Formula & Symmetry & Case & Theory & Remark & Weakest principal silicon-29 hyperfine coupling [MHz] & ²⁹Si hyperfine parameter A$_{2}$ (principal values ordered by magnitude) [MHz] & ²⁹Si A-tensor eigenvalue of greatest magnitude [MHz] \\
\hline
4H-SiC & P63mc & As on Si's site next to a vacancy of Si, 4H polytype, charge -1, spin 1, on the quasi-cubic site of Si and the quasi-cubic site of Si, about C1 symmetry, nucleus: Si with 4 C at 1.84 to 1.90 Å, 1.84 Å from the atom with the most spin & HSE & the isotropic part lacks core polarization & 13.5 & 15.0 & 16.0 \\
diamond cubic Si & Fd-3m & Au–N defect pair ($\mathrm{Au_{Si}}$–$\mathrm{N_{Si}}$), charge -1, spin 1/2, about Cs symmetry, nucleus: Si with 4 Si at 2.36 to 2.37 Å, 5.9 Å from the atom with the most spin, mean of 2 alike & HSE & the isotropic part lacks core polarization & -27.5 & -28.5 & -40.3 \\